CuFe2Si (Fm-3m); PBEsol+SOC; density of states within about 0.2 eV of the Fermi energy 0.962 states/eV per atom; maximum spin magnetic moment on a single atom 1.182 μB; max. abs. orbital moment on a single atom 0.037 μB
Ti4CrAlN2 (P-6m2); MACE-MPA-0 (machine-learned potential); atomic volume 12.8 Å^3/atom